Simulation summary

Task: estimate the HSE06 hybrid DFT result for gold replacing silicon (AuSi) in α-quartz silicon(IV) oxide (P3$_{2}$21) (charge -2, spin 1/2, about C1 symmetry, nucleus: O with 2 Si at 1.59 to 1.64 Å, 4.73 Å from the atom with the most spin).
Answer: net p spin on the atom (in its PAW sphere) 0.004 electrons